SiO₂ (amorphous, 4.1 surface OH per nm²), O atom (in a molecule with no bond to the surface; bonded to C and Si; accepting an H bond from O) of intact adsorbed (3-aminopropyl)triethoxysilane, surface concentration Γ = 0.69 nm⁻²
functional: HSE06 ΔSCF on r2SCAN+rVV10 geometries
remark: its lab check passed, but had no case like this; one small patch, and a learned potential made the glass; the surface is metastable, as it has a lower form
core-level O 1s binding energy (from the vacuum level of the adsorbate-free surface, calibrated to one measured line): 538.30 eV
core-level O 1s binding-energy shift (relative to the substrate's own line): 0.13 eV

low-density amorphous structure of InGaZnO₄ at 5.24 grams per cubic centimetre, In atom (bonded to 5 O; 3.73 Å from the defect) at an O vacancy (charge 0; the missing O was bonded to 2 In and 1 Ga; nearest metals In at 1.7 Å, In at 1.8 Å, Ga at 2.2 Å, Ga at 2.9 Å and In at 3.4 Å)
functional: r2SCAN meta-GGA
remark: not checked against measurements; a learned potential made the glass; with the core hole its sign may differ
initial-state In 1s binding-energy shift (relative to its element's mean in the defect-free film): 0.08 eV
initial-state In 1s binding-energy shift (relative to the same atom without the defect): -0.25 eV